the dissociation of Al(N(CH3)2)2F* into Al(N(CH3)2)F* and N(CH3)2* on Al-terminated γ-TiAl(110) was studied in harmonic transition-state theory on RPBE//rev-vdW-DF2, where its log10 of the forward rate constant in s⁻¹ (200 °C) equals 3.4, its log10 of the forward rate constant in s⁻¹ (300 °C) equals 5.2, its log10 of the forward rate constant in s⁻¹ (400 °C) equals 6.4, its log10 of the backward rate constant in s⁻¹ (300 °C, per site at unit coverages) equals 6.1 and its log10 of the reaction probability per collision from the gas (300 °C) equals -1.5.

the reaction SiCl2CH2CHCH2* → SiClCH2CHCH2* + Cl* on Si-terminated CoSi2(111) was studied in harmonic transition-state theory on RPBE//rev-vdW-DF2, where its log10 of the forward rate constant in s⁻¹ (200 °C) equals 8.3, its log10 of the forward rate constant in s⁻¹ (300 °C) equals 9.1, its log10 of the forward rate constant in s⁻¹ (400 °C) equals 9.6 and its log10 of the backward rate constant in s⁻¹ (300 °C, per site at unit coverages) equals 10.6.

Within LAK on r²SCAN geometries, an O atom (bonded to 2 In and 1 Ga; to 2 In and 2 Ga without the defect; 2.79 Å from the defect) at an O vacancy holding two H (charge +2; as one H on metal and a hydroxyl; the missing O was bonded to 1 Ga and 3 Zn; nearest metals Zn at 1.8 Å, Zn at 1.9 Å, Zn at 2.7 Å, Ga at 3.1 Å and In at 3.4 Å) in amorphous InGaZnO4 (remark: such values missed their lab check; a learned potential made the glass) is found to have a quadrupole coupling C_Q of ¹⁷O of 3.77 MHz.

The reaction Hf(NMe2)4 → Hf(NMe2)3* + NMe2* (Hf(NMe2)4 = tetrakis(dimethylamido)hafnium) at a full inhibitor layer of acetylacetone (enol) (bound by Hacac → C5H7O2* + ½ H2; 3.3 per nm²), less one molecule per cell, on bare Mo(110) slab (1.54 nm² periodic slab model) was studied in r²SCAN+rVV10 (remark: an unconfirmed saddle), where its reacting Hf-N distance at the transition state equals 2.75 Å, its reacting Hf-Mo distance at the transition state equals 4.19 Å and its reacting N-Mo distance at the transition state equals 2.57 Å.

gaseous RhCp2 (name: bis(cyclopentadienyl)rhodium) was studied in ωB97M-V without VV10//ωB97X-D3(BJ) (remark: not checked against measurements), where its mean static electronic polarizability equals 20.8 Å³.

gaseous SiH3(OMe) (name: methoxysilane) was studied in binary-encounter-Bethe (BEB) theory on Hartree-Fock orbitals with an ωB97M-V threshold (remark: not checked against measurements), where its total electron-impact ionization cross section at 100 eV equals 8.01 Å², its total electron-impact ionization cross section at 200 eV equals 6.40 Å², its total electron-impact ionization cross section at 500 eV equals 3.77 Å² and its total electron-impact ionization cross section at 1000 eV equals 2.28 Å².

tetragonal (P42/nmc) HfO2 with Al on 6.25% of the cation sites and compensating vacancies on 1.56% of the O sites (clamped to the polar phase's (111) plane at +1% biaxial strain, in its own lowest orientation, one quasi-random Hf30Al2O63 cell) was studied in DFT (PBEsol) (remark: not checked against measurements; the tetragonal cell is distorted, and is tetragonal only on average), where its mean optical permittivity equals 5.01.

the reaction SiCl3I* → SiCl2I* + Cl* on Si-terminated C49-TiSi2(021) (axes a < c < b) was studied in harmonic transition-state theory on rev-vdW-DF2 (remark: this method missed its lab check on barriers), where its log10 of the forward rate constant in s⁻¹ (200 °C) equals 7.1, its log10 of the forward rate constant in s⁻¹ (300 °C) equals 8.1, its log10 of the forward rate constant in s⁻¹ (400 °C) equals 8.7 and its log10 of the reaction probability per collision from the gas (300 °C) equals -5.3.